yavapaiite-type BaGe(PO<sub>4</sub>)<sub>2</sub>, Sb incorporated on the Ge sublattice (Sb<sub>Ge</sub>) by r²SCAN with HSE06 band edges → classical nonradiative hole-trapping barrier (defect charge -1 before capture) 0.47 eV
double perovskite Sr<sub>2</sub>YTaO<sub>6</sub>, W incorporated on the Ta sublattice (W<sub>Ta</sub>) by r²SCAN with HSE06 band edges (remark: further charges may be stable) → ZPL (h⁺ capture at q = 0) 4.21 eV, lattice reorganization energy λ (h⁺ capture, initial q = 0) 0.99 eV, mean phonon energy ħω for hole capture at q = 0 83 meV, emission maximum assuming radiative hole capture by a center of charge 0 3.22 eV, PL band width W(300 K) for hole capture by the 0 state 0.70 eV
Cr1 Sb2 Se6 Tl3 (C2/m) by r²SCAN + spin-orbit coupling → μ<sub>orb</sub> of Cr (spins ∥ [1 0 −0.47]) -0.008 μB, μ<sub>orb</sub> of Sb (spins ∥ [1 0 −0.47]) -0.003 μB, Cr orbital magnetic moment (spin quantization axis along b) -0.011 μB, Sb orbital magnetic moment (spin quantization axis along b) -0.002 μB
Al2 B2 Ba1 O7 (R32), La incorporated on the Ba sublattice (La<sub>Ba</sub>), optimal growth conditions for forming the defect by r²SCAN with HSE06 band edges (remark: further charges may be stable) → ΔE<sub>f</sub>(q = +1) with the Fermi energy at the VBM -2.74 eV
C₁₆H₂₀AuN₄NaO₄S₆ (P1̄) by r²SCAN+rVV10 → magnitude of the Au quadrupole coupling constant 245 MHz, frequency of the uppermost Au NQR line 132 MHz
YVO3 (P21/c) by r²SCAN+U → elastic stiffness constant C<sub>44</sub> 97.4 GPa, elastic stiffness constant C<sub>55</sub> 114 GPa, elastic stiffness constant C<sub>66</sub> 83.7 GPa, elastic stiffness constant C<sub>15</sub> 12.9 GPa, elastic stiffness constant C<sub>25</sub> -6.4 GPa, elastic stiffness constant C<sub>35</sub> 1.7 GPa
Al2 Be1 N4 Si1 (I-42m) by DFT (r2SCAN) (remark: signs depend on the cell's orientation) → nonlinear optical coefficient d<sub>14</sub> -0.64 pm/V
6H-ZnS, negative charge carriers (e⁻) by HSE06 + spin-orbit coupling → largest ratio of power factor to scattering time at 900 K 9.0 ×10¹⁰ W/(m K² s)
Ag1 Nb1 O6 Te1 (P-31c) by HSE06 + spin-orbit coupling → undoped Seebeck coefficient at 900 K -761 μV K⁻¹
Sr2IrB10 (Pbam) by DFT (r2SCAN) → magnitude of the Ir quadrupole coupling constant 555 MHz, frequency of the uppermost Ir NQR line 299 MHz
ordered Hf<sub>0.875</sub>Zr<sub>0.125</sub>O<sub>2</sub> (P-1), Zr-on-Hf antisite (Zr<sub>Hf</sub>), 2i site at (0.33, 0.09, 0.97), under the growth conditions most favorable for the defect by r²SCAN with HSE06 band edges → formation energy (E<sub>F</sub> = E<sub>g</sub>/2) 0.01 eV
iron protactinium tungsten oxide Fe<sub>2</sub>PaWO<sub>8</sub> (I-4m2) by r²SCAN+U shifted to the HSE06 gap → birefringence at 589 nm 0.165
Ni6IrZn5 (Immm) by DFT (r2SCAN) → EFG tensor eigenvalue V<sub>zz</sub> for Ir -5.00 ×10²¹ V/m², Ir-site field-gradient asymmetry parameter 0.72, magnitude of the Ir quadrupole coupling constant 98.6 MHz, frequency of the uppermost Ir NQR line 53.4 MHz
iron nickel antimonide FeNi<sub>9</sub>Sb<sub>2</sub> (P4/mmm) by r²SCAN + spin-orbit coupling → orbital magnetic moment of iron with spins along c 0.051 μB, orbital moment μ<sub>L</sub> of Fe for spins parallel to the a axis 0.053 μB
Bi1 Ca4 S1 Sb1 (I4mm), negative charge carriers (e⁻) by HSE06 + spin-orbit coupling → maximum power factor per unit relaxation time (PF/τ) for Seebeck magnitudes ≥ 100 μV/K at room temperature 4.0 ×10¹⁰ W/(m K² s), maximum power factor per unit relaxation time (PF/τ) for Seebeck magnitudes ≥ 100 μV/K at 600 K 22 ×10¹⁰ W/(m K² s)
cobalt silicide Co<sub>3</sub>Si (P6<sub>3</sub>/mmc), neutral Si vacancy defect (v<sub>Si</sub>), at the Si-rich extreme by DFT (r2SCAN) (remark: ends as Co on Si's site, 4.3 Å from a vacancy of Co) → energy of formation 1.75 eV